DFT results

Formula; Case; Functional; Remark; Result
gaseous TaCl(OH); name: chloro(hydroxo)tantalum; binary-encounter-Bethe (BEB) theory on Hartree-Fock orbitals with an ωB97M-V threshold; "not checked against measurements; Hartree-Fock's electronic state may differ from DFT's; a ground state's spin is unsure"; "total electron-impact ionization cross section at the peak 10.3 Å²; electron energy E_max at peak ionization cross section 69 eV"
SiO₂ (amorphous, Si-CH₃ coverage 4.1 nm⁻²); etch step (*O)3Si(CH3) + HF(g) + HF(g) → (*O)3SiF + CH4(g) + HF(g) (HF replacing CH3, with a second HF as the proton's relay), at the Si atom initially coordinated to three O at 1.61, 1.64 and 1.66 Å and one C at 1.84 Å, breaking the 1.84 Å bond, 1.45 nm² supercell; HSE06-D3(BJ)//r2SCAN+rVV10; "not checked against measurements; one patch of a glass that a learned potential made; one site of one small amorphous model"; co-adsorption energy of the two reactant molecules (negative if bound) -0.89 eV